DFT results

formula & space group & system & theory & result \\
\hline
tetragonal Zn2BeCaS4 & #121 & - & PBEsol & median energy of the optical transitions 5.915 eV \\
rhombohedral WTl6O12 & #148 & [11-20], [0001] shear strain component = +4.5% & PBEsol & median energy of the optical transitions 3.819 eV; energy relative to the unstrained cell 3.969 meV/atom; shear stress 2.077 GPa \\
hexagonal ZnS & #194 & - & PBEsol & median energy of the optical transitions 5.751 eV \\
Y2InGa2N5 & I4mm & on the lattice of Sc2InGa2N5 & r2SCAN & median energy of the optical transitions 6.303 eV \\